{"formula": "YLa3O", "sg": "#221", "xc": "HSE06 hybrid DFT", "lowest zone-centre optic mode frequency (negative when imaginary) [cm⁻¹]": 95.19}
{"formula": "LaLuAg2Cu2Zn6", "sg": "Imm2", "case": "+0.8% biaxial strain in the (010) plane", "xc": "r2SCAN meta-GGA", "lowest zone-centre optic mode frequency (negative when imaginary) [cm⁻¹]": 51.87}
{"formula": "Zn2Rh3Sb", "sg": "#164", "xc": "DFT (PBEsol)", "lowest zone-centre optic mode frequency (negative when imaginary) [cm⁻¹]": 111.0, "e-ph resistivity at 300 K (I ∥ ab) [μΩ-cm]": 20.47, "c-axis resistivity due to electron-phonon scattering at 300 K [μΩ-cm]": 17.73, "electron-phonon coupling parameter": 0.337, "electron mean free path at 300 K [nm]": 10.05}
{"formula": "Cu4RuTi3", "sg": "#123", "xc": "MACE-MPA-0 (machine-learned potential)", "lowest zone-centre optic mode frequency (negative when imaginary) [cm⁻¹]": 86.31}
{"formula": "Ga2ZnS2Te2", "sg": "#5", "xc": "r2SCAN meta-GGA", "lowest zone-centre optic mode frequency (negative when imaginary) [cm⁻¹]": 68.61, "direction-averaged optical dielectric constant": 7.241, "zero-frequency electronic refractive index (directional average)": 2.691}
{"formula": "SnRh", "sg": "#194", "case": "in the RhBi lattice", "xc": "DFT-LDA", "lowest zone-centre optic mode frequency (negative when imaginary) [cm⁻¹]": 107.4}
{"formula": "ZnO2", "sg": "#205", "xc": "PET-OMat-S (machine-learned potential)", "lowest zone-centre optic mode frequency (negative when imaginary) [cm⁻¹]": 118.6}
{"formula": "VO2At", "sg": "#63", "case": "in the TaO2At lattice", "xc": "rVV10", "lowest zone-centre optic mode frequency (negative when imaginary) [cm⁻¹]": -558.9}
{"formula": "MoHf2CN2", "sg": "#44", "xc": "DFT (PBEsol)", "lowest zone-centre optic mode frequency (negative when imaginary) [cm⁻¹]": 121.5}
{"formula": "GaSn2CuO4", "sg": "#12", "case": "+2% [001] uniaxial strain", "xc": "DFT (PBEsol)", "lowest zone-centre optic mode frequency (negative when imaginary) [cm⁻¹]": 79.61}
{"formula": "hexagonal ZrO", "sg": "#189", "xc": "HSE06 hybrid DFT", "lowest zone-centre optic mode frequency (negative when imaginary) [cm⁻¹]": 195.4}
{"formula": "Zn2La4SrBaO10", "sg": "#97", "xc": "r2SCAN meta-GGA", "lowest zone-centre optic mode frequency (negative when imaginary) [cm⁻¹]": 46.25, "direction-averaged optical dielectric constant": 4.398, "zero-frequency electronic refractive index (directional average)": 2.097, "Δn (n_e − n_o)": -0.037}
{"formula": "Mo3NbS2Se6", "sg": "#156", "xc": "r2SCAN+D3(BJ)", "lowest zone-centre optic mode frequency (negative when imaginary) [cm⁻¹]": 17.00}
{"formula": "AgGaGeSeS3", "sg": "P1", "case": "on the lattice of NaGaGeSeS3", "xc": "r2SCAN meta-GGA", "lowest zone-centre optic mode frequency (negative when imaginary) [cm⁻¹]": 40.69, "direction-averaged optical dielectric constant": 5.867, "zero-frequency electronic refractive index (directional average)": 2.422}
{"formula": "Ga3Al2As4Sb", "sg": "Imm2", "xc": "r2SCAN meta-GGA", "lowest zone-centre optic mode frequency (negative when imaginary) [cm⁻¹]": 56.69}
{"formula": "AgMgSr", "sg": "#129", "xc": "HSE06 hybrid DFT", "lowest zone-centre optic mode frequency (negative when imaginary) [cm⁻¹]": 67.10}
{"formula": "Al4NP2As", "sg": "#38", "xc": "PET-OMAD-S (machine-learned potential)", "lowest zone-centre optic mode frequency (negative when imaginary) [cm⁻¹]": 55.54}
{"formula": "Ni2CoRuSi8", "sg": "#123", "xc": "HSE06 hybrid DFT", "lowest zone-centre optic mode frequency (negative when imaginary) [cm⁻¹]": 162.9}
{"formula": "Ga3As2Sb", "sg": "#186", "xc": "r2SCAN meta-GGA", "lowest zone-centre optic mode frequency (negative when imaginary) [cm⁻¹]": 33.49, "average lattice thermal conductivity at 300 K [W/mK]": 21.99, "lattice contribution to the thermal conductivity normal to the c axis at 300 K [W/mK]": 25.19, "c-axis κ_lat at 300 K [W/mK]": 15.59, "directionally averaged lattice thermal conductivity at 300 K without isotope scattering [W/mK]": 22.50}
{"formula": "ZnSrO2", "sg": "#166", "xc": "SevenNet-0 (machine-learned potential)", "lowest zone-centre optic mode frequency (negative when imaginary) [cm⁻¹]": 106.8}
{"formula": "TiGe", "sg": "P213", "xc": "HSE06 hybrid DFT", "lowest zone-centre optic mode frequency (negative when imaginary) [cm⁻¹]": 21.70}
{"formula": "h-Al2Ti", "case": "(100)-plane biaxial strain: -3%", "xc": "PET-MAD-S 1.6 (machine-learned potential)", "lowest zone-centre optic mode frequency (negative when imaginary) [cm⁻¹]": 214.3}
{"formula": "Zr2Ge", "sg": "#140", "xc": "PET-MAD-S 1.6 (machine-learned potential)", "lowest zone-centre optic mode frequency (negative when imaginary) [cm⁻¹]": 110.1}
{"formula": "TaCa2CsO5", "sg": "#71", "case": "in the RbCa2TaO5 lattice", "xc": "r2SCAN+D3(BJ)-ATM", "lowest zone-centre optic mode frequency (negative when imaginary) [cm⁻¹]": 91.23, "direction-averaged optical dielectric constant": 3.953, "zero-frequency electronic refractive index (directional average)": 1.988}